Simulation summary

## SiH2Cl2* dissociation into SiHCl2* and H* on the Si-terminated (112) surface of tetragonal WSi2 with 14.5 preadsorbed F atoms per nm², 1.24 nm² of surface per periodic cell
harmonic transition-state theory on r2SCAN+rVV10//rev-vdW-DF2 results
remark: the same calculation in rev-vdW-DF2 missed its lab check on clean surfaces' barriers; the layer has a lower arrangement that the search missed; the surface itself rearranges; counts from the reactant's rearranged layer; may include a further rebuilding of the surface
log10 of the reactive sticking coefficient at 300 °C, neglecting site blocking by the layer: -9.4

## clean Ta(110), surface Ta atom (bonded to 10 Ta, and to W and Cl of the adsorbate; 0.1 Å below the adsorbate-free surface's top heavy atom) beside the adsorbed product of the step WCl4* → WCl3* + Cl* (earlier: WCl5 dissociates at its bond to Cl), adsorbed at a surface density of 0.81 × 10¹⁴ per cm²
RPBE ΔSCF on r2SCAN+rVV10 geometries results
remark: its lab check passed, but had no case like this; the product may have lower forms
binding energy of the Ta 4f7/2 photoemission line (zero at the Fermi level, calibrated using one measured line): 21.72 eV
EB(Ta 4f7/2) − EB(substrate Ta 4f7/2): 0.16 eV

## a single N adatom on Zr(0001)
PBEsol results
remark: not checked against measurements; one such structure, met by chance
adsorption energy from the free atom, once it has entered or rearranged the surface: -9.206 eV

## SiO2 on the polar faces of 4H-SiC, Si vacancy (charge +1; spin moment 1 μB; 1.4 Å into the 4H-SiC from the interface at the C face (000-1) of 4H-SiC; nearest its centre are C at 0.5 Å, C at 1.6 Å and C at 1.7 Å) in a stack
PBEsol on HSE06 geometries results
remark: atoms' shifts narrowly missed their lab check; one small model of the interface; atoms move off their sites
defect-induced initial-state Si 2p binding-energy shift for one atom 3.1 Å from the defect center (higher-valued of 2 site types at that distance): 0.35 eV
mean initial-state Si 2p core-level shift (CLS) in binding energy due to the defect for 2 atoms at 3.2 Å from its centre: 1.51 eV

## reaction Ir(Cp)* → Ir* + (Cp)* on Ir(111) precovered with 3.9 N per nm², 1.03 nm² of surface per periodic cell
optB88-vdW//rev-vdW-DF2 results
remark: the same calculation in rev-vdW-DF2 missed its lab check on clean surfaces' barriers; DFT didn't follow the whole path
transition-state energy relative to the adsorbed reactant: 1.69 eV
ETS − E(separately adsorbed products): 0.48 eV
coverage-induced shift of the transition-state energy from its clean-surface value, both relative to the gas phase: 0.59 eV

## W in Pm-3n, La migration by the vacancy mechanism, on W's site, paired with a vacancy of W
PBEsol on r2SCAN geometries results
remark: not checked against measurements
activation energy for migration in the [010] direction: 5.28 eV
upper bound on the migration barrier for three-dimensional diffusion: 5.77 eV
highest transition-state energy among the impurity hops, referenced to the ground-state impurity–vacancy complex: 5.28 eV
solute–vacancy binding energy (positive = attractive): 3.80 eV

## a shorted capacitor of polar (Pca21) HfO2 (001) between Ti-ended TiN(111) electrodes, 8 cation planes thick, rock-salt TiN strained to fit the film, abrupt single-domain model, polarization counted from cubic fluorite, with 1/2 O added and 1/2 H added for each outermost cation at its top interface
PBEsol on r2SCAN+rVV10 geometries results
remark: not checked against measurements
difference in average electron barrier height of the two interfaces (polarization up minus down): -0.05 eV
net energy change on reversing the polarization from down to up: -0.34 J/m^2

## theta-Al2O3, interstitial carbon (C_i), at the energy minimum of the migration path
PBEsol results
remark: not checked against measurements
lowest principal elastic dipole moment at charge -2 and EF = Ev (positive sign: defect expands the lattice): 14.4 eV
intermediate principal value of the elastic dipole tensor (positive = expansive) for charge state -2, Fermi level at the VBM: 16.7 eV
highest principal component of the elastic dipole tensor, P_max (charge state -2, Fermi level at the valence band maximum, positive for expansion of the host): 24.6 eV